{"formula": "aqueous half-reaction [VOF3(H2O)]⁻ + H2O + H⁺ + e⁻ → [VF3(OH)(H2O)2]⁻", "xc": "ωB97M-V/SMD//B3LYP-D4 with 12 explicit outer waters", "remark": "the method's mean absolute error on like measurements is 0.19 V", "standard reduction potential vs SHE [V]": 0.50}
{"formula": "aqueous half-reaction [GeCl(OH)3] + 2 H⁺ + 2 e⁻ ⇌ [GeCl(OH)(H2O)2]", "xc": "r2SCAN-D4/SMD//B3LYP-D4 with no outer waters", "remark": "the same calculation in ωB97M-V/SMD missed its lab check; the method's mean absolute error on like measurements is 0.26 V", "standard reduction potential vs SHE [V]": -0.34}
{"formula": "[WO2F2(H2O)2](aq) + e⁻ ⇌ [WOF2(OH)2]⁻(aq) + H2O", "xc": "PBE0-D3(BJ)/SMD//B3LYP-D4 with no outer waters and a literature proton hydration energy", "remark": "the same calculation in ωB97M-V/SMD missed its lab check; the method's mean absolute error on like measurements is 0.38 V", "standard reduction potential vs SHE [V]": -0.51}
{"formula": "electrode reaction [TiOCl2(OH)(H2O)2]⁻ + H⁺ + e⁻ ⇄ [TiCl2(OH)2(H2O)2]⁻ (aqueous)", "xc": "ωB97M-V/C-PCM//B3LYP-D4 with no outer waters", "remark": "the same calculation in ωB97M-V/SMD missed its lab check", "standard reduction potential vs SHE [V]": -0.04}
{"formula": "the aqueous half-reaction [Sn(C6H5O7)(OH)2(H2O)]⁻ + 2 H⁺ + 2 e⁻ ⇌ [Sn(C6H5O7)(H2O)]⁻ + 2 H2O", "case": "ligand, in any protonation state: citrate", "xc": "r2SCAN-D4/SMD//B3LYP-D4 with 12 explicit outer waters", "remark": "the method's mean absolute error on like measurements is 0.30 V", "standard reduction potential vs SHE [V]": -0.03}
{"formula": "aqueous [WOF2(OH)(H2O)2]/[WF2(OH)2(H2O)2] couple, [WOF2(OH)(H2O)2] + H⁺ + e⁻ ⇌ [WF2(OH)2(H2O)2]", "xc": "r2SCAN-D4/SMD//B3LYP-D4 with no outer waters", "remark": "the same calculation in ωB97M-V/SMD missed its lab check; the method's mean absolute error on like measurements is 0.26 V", "standard reduction potential vs SHE [V]": -1.00}
{"formula": "single-electron reduction of the [Ni(NH3)6]³⁺ complex to [Ni(NH3)6]²⁺ in water", "xc": "ωB97M-V/SMD//B3LYP-D4 with no outer waters and a literature proton hydration energy", "remark": "this method missed its lab check; the method's mean absolute error on like measurements is 0.49 V", "standard reduction potential vs SHE [V]": 1.91}
{"formula": "the aqueous half-reaction [TiOCl3(OH)]²⁻ + H2O + H⁺ + e⁻ ⇌ [TiCl3(OH)2(H2O)]²⁻", "xc": "r2SCAN-D4/SMD//B3LYP-D4 with no outer waters", "remark": "the same calculation in ωB97M-V/SMD missed its lab check; the method's mean absolute error on like measurements is 0.26 V", "standard reduction potential vs SHE [V]": -0.78}